Calculated properties

When Na2LiWO3F3 (No. 146) is calculated with r2SCANh (remark: doubtful: the cell and its end members may not have kept one structure), the E_mix (ref. Na3WO3F3 and Li3WO3F3, both R3) is 8.861 meV atom⁻¹.